Simulation summary

Calculations on Rb2AuBi in No. 63 with r2SCAN+rVV10 yield a density of 6.28 g/cm³, an energy above competing phases of -28 meV/atom and a cohesive energy of 2.49 eV/atom.
Calculations on K3CoO4 in No. 121 with r2SCAN+rVV10 yield a volume of 17.4 Å³ per atom.
Calculations on Fe3Co3Ga2 in No. 224 with PBE yield a magnetic moment of 1.29 μB per atom.
With r2SCAN, we obtain for NaCoNiAs2 in I-4m2 a volume of 16.2 Å³ per atom.
Calculations on CuFe2TiS4 in No. 112 with r2SCAN yield a volume of 20.2 Å³ per atom.
Calculations on Cs3Mo2Cl9 in No. 164 with r2SCAN+rVV10 yield a formation energy of -1.79 eV per atom.
Calculations on Na2SnSe3 in No. 12 with r2SCAN+rVV10 yield a density of 4.62 g/cm³ and a cohesive energy of 3.26 eV/atom. As measured, Na2SnSe3 (orthorhombic) has a density of 3.86 g/cm³ (single crystal, calculated from X-ray cell).
Calculations on Na5ScO2F4 in P-3m1 (compare: mixture) with LDA yield a computed band gap in LDA of 4.28 eV.
Calculations on Ir2Se2BrCl in No. 26 with HSE06 yield a computed least direct gap of 2.47 eV.
Calculations on LiLa2NiO6 in R-3 with r2SCAN yield a magnetic moment of 0.10 μB per atom.
With r2SCAN, we obtain for CsLi3Cd2Se4 in P3m1 a volume of 25.2 Å³ per atom.
With GW (G₀W₀@r2SCAN), we obtain for KNaPtS2 in Cmc21 (start: r²SCAN) a computed band gap of 2.87 eV.